Calculated properties

formula & case & theory & remark & result \\
\hline
Ru(0001) with 1 ML of H in fcc sites & Hf atom (in C12H33HfN4, which has no bond to the surface; bonded to 4 N) of reacted Hf(NEtMe)4 (turned into C12H33HfN4 (with H from the slab, with no bond to the surface)), θ = 0.63 nm⁻² & r2SCAN ΔSCF on r2SCAN+rVV10 geometries & not checked against measurements; other products may be lower; less sure for a transition metal in a compound & initial-state part of the Hf 4f7/2 shift (relative to Hf bonded to 4 N in gaseous Hf(NEtMe)4, after adding the adsorbate-free surface's work function) 2.58 eV \\
monoclinic HfO$_{2}$(-111) fluorinated to 18.3 F atoms/nm² & surface Hf atom (bonded to 4 F and 4 O; 2.2 Å below the adsorbate-free surface's top heavy atom) beside intact adsorbed dicobalt hexacarbonyl tert-butylacetylene, θ = 0.76 nm⁻² & r2SCAN ΔSCF on r2SCAN+rVV10 geometries & its lab check passed, but had no case like this; the surface is metastable, as it has a lower form; a bond of the surface opens; less sure for a transition metal in a compound & Hf 4f7/2 initial-state shift vs. the substrate line 0.63 eV \\